Calculated properties

(111) ZrNb surface in Pm$\bar{3}$m; r²SCAN; surface energy: 1.9 J/m2
PdAuSn2 in P-3m1; r²SCAN; formation energy: -0.3 eV/atom